Computed values

Q: What does DFT (r2SCAN) give for Au2ZnO4 [I4_1/amd] (at 300 K)?
A: The cubic force at classical thermal amplitudes (% of harmonic) is 15, the percentage contribution of four-phonon processes to the scattering of heat-carrying phonons is 13 and the coherence contribution to lattice thermal conductivity in percent is 5.

Q: What does DFT (r2SCAN) give for ν-SmBO3 (at 600 K)?
A: The cubic force at classical thermal amplitudes (% of harmonic) is 18, the percentage contribution of four-phonon processes to the scattering of heat-carrying phonons is 17 and the coherence contribution to lattice thermal conductivity in percent is 29.

Task: estimate the DFT (r2SCAN) result for FeCu2SiS4 [I-42m] (at 300 K).
Answer: cubic force at classical thermal amplitudes (% of harmonic) 20, percentage contribution of four-phonon processes to the scattering of heat-carrying phonons 14 and coherence contribution to lattice thermal conductivity in percent 2

Q: What does DFT (r2SCAN) give for chalcopyrite AgGaSe2 [I-42d] (at 300 K)?
A: The cubic force at classical thermal amplitudes (% of harmonic) is 23, the percentage contribution of four-phonon processes to the scattering of heat-carrying phonons is 35 and the coherence contribution to lattice thermal conductivity in percent is 15.

Q: What does r2SCAN+rVV10 give for AlCuP2S6 [R3] (at 600 K)?
A: The cubic force at classical thermal amplitudes (% of harmonic) is 23, the percentage contribution of four-phonon processes to the scattering of heat-carrying phonons is 17 and the coherence contribution to lattice thermal conductivity in percent is 9.

Task: estimate the DFT (r2SCAN) result for TiSrSi2O7 [Cmcm] (at 600 K).
Answer: cubic force at classical thermal amplitudes (% of harmonic) 19, percentage contribution of four-phonon processes to the scattering of heat-carrying phonons 25 and coherence contribution to lattice thermal conductivity in percent 33

Q: What does r2SCAN+rVV10 give for AlBa3Sb3 [Cmce] (at 300 K)?
A: The cubic force at classical thermal amplitudes (% of harmonic) is 21, the percentage contribution of four-phonon processes to the scattering of heat-carrying phonons is 7 and the coherence contribution to lattice thermal conductivity in percent is 11.

Task: estimate the DFT (r2SCAN) result for ZnCdS2 [I-42d] (at 300 K).
Answer: cubic force at classical thermal amplitudes (% of harmonic) 22, percentage contribution of four-phonon processes to the scattering of heat-carrying phonons 20 and coherence contribution to lattice thermal conductivity in percent 1